With DFT (r2SCAN), we obtain for Cs3AuGe4 [Pmmn] a net magnetic moment of 0.00 μB per atom.